Na2SnBrI3 (I4mm) / hybrid DFT (HSE06) / calculated minimum direct energy gap: 1.331 eV / harmonic average of the effective mass of holes over crystal directions: 0.140 m_0
C₁₀H₁₂N₄O₅Se (P1, triclinic) / rVV10 / heat of formation: -0.39 eV atom⁻¹